Simulation summary

LAK on r²SCAN geometries predicts that an In atom (bonded to 5 O; 2.60 Å from the defect) at interstitial H (charge -1; as a hydroxyl; nearest metals Ga at 2.5 Å, In at 2.6 Å, Zn at 2.8 Å, In at 3.0 Å and In at 3.1 Å) in reduced-density amorphous InGaZnO4 (ρ = 5.24 g cm⁻³) (remark: such values missed their lab check, which had only other elements; a learned potential made the glass; metals trap two of the electrons, and in HSE06 such forms are almost never as stable as charge +1) has a quadrupole coupling C_Q of ¹¹⁵In of -363 MHz.